Calculated properties

PBEsol predicts that CaIrRuSn2 (I-4m2) has a DOS within ~0.2 eV of EF of 0.563 states/eV per atom, an arithmetic mean of the Voigt and Reuss shear moduli of 30.33 GPa, an aggregate Young's modulus Y (VRH) of 82.81 GPa, an elastic constant C11 of 138.5 GPa, an elastic constant C12 of 78.26 GPa and an elastic constant C13 of 83.03 GPa.